Calculations on O interstitial near the m-HfO2(001)/a-SiO2 interface (2.3 Å into the monoclinic HfO2 from interface 2, bonded to 3 Hf at charge 0, bonded to 3 Hf at charge -2) with hybrid DFT (HSE06) (remark: one site in one model; the defect moves or rebonds away from this site; this method missed its lab check) yield an isotropic O-17 hyperfine coupling of the atom with the most spin (charge state -1) of -62.3 MHz. With DLPNO-CCSD(T)/CBS//B3LYP-D4 plus ωB97M-V/SMD solvation, we obtain for the aqueous cleavage of the Si-O bond of Si(OH)2-O in the ring Si(OH)2O(SiH2O) (a cluster model of strained SiO2) by two HF (3 further explicit waters, etchant at 1 mol/L, its parts already together, associative path) (remark: this method missed its lab check) a Gibbs energy of the reactant complex relative to the separated reactants (25 °C) of 31.6 kJ/mol, a Gibbs energy of the first transition state relative to the separated reactants (Si-F forms and 4 H transfers, 25 °C) of 42.0 kJ/mol, a Gibbs energy of the intermediate relative to the separated reactants (adduct, 25 °C) of -8.4 kJ/mol and a Gibbs energy of the product complex relative to the separated reactants (25 °C) of -97.0 kJ/mol. With RPBE//r2SCAN+rVV10, we obtain for the removal of one surface atom as SrBr2(g) on initially bare tetragonal SrTiO3(001), SrO-ended, after adsorbing 9.9 HBr per nm² (1.21 nm² cell) (remark: not checked against measurements; a lower structure may exist; a rebuilt layer, which a real surface needn't reach; an upper bound) a removal energy (at the easiest site found, with any ligands taken from the surface) of 2.33 eV. With rev-vdW-DF2, we obtain for an ordered monolayer of the alcohol C4H10O (R-OH → RO* + H*, R = butyl, H* on a surface anion) on uncoated beta-Ga2O3(010) (4.37 molecules per nm², 3 per cell) (remark: not checked against measurements; the uncoated surface has a lower, rebuilt form; includes a rearrangement of the surface) a reaction energy per molecule (from the uncoated surface and the gas, negative if favourable) of -2.05 eV and a reaction energy per area (from the uncoated surface and the gas, negative if favourable) of -8.9 eV/nm². Calculations on the aqueous cleavage of the Si-O bond of Si(OH)3-OH by HF2⁻ (4 further explicit waters, etchant at 1 mol/L, associative path) with PBE0-D3(BJ)/SMD//B3LYP-D4 (remark: this method missed its lab check; the change with temperature is unreliable) yield a log10 of the Eyring rate per bond in s⁻¹ (80 °C, 1 mol/L of etchant) of 3.7. Calculations on diffusion of the pair of substitutional W and a vacancy on Al sites in bulk CsCl-type RhAl with DFT (PBEsol) (remark: not checked against measurements; not relaxed in its magnetic state) yield a migration barrier of 3.69 eV. Calculations on S at the Σ9 (114)[1-10] symmetric tilt boundary in body-centred cubic W (interstitial, 1.17 solute atoms per nm²) with DFT (r2SCAN) yield a shortest S-W distance of 2.34 Å, a Bader charge of the S solute of -1.21 e and an expansion normal to the boundary, relative to the clean one of 0.10 Å. Calculations on an In atom (bonded to 5 O at 2.07 to 2.24 Å) in amorphous In-Zn oxide (In:Zn = 1:1) (defect-free, quenched sample 6) with DFT (r2SCAN) (remark: such values missed their lab check, which had only other elements; a learned potential made the glass) yield a quadrupole coupling C_Q of ¹¹⁵In of -167 MHz and a field-gradient asymmetry η of 0.86.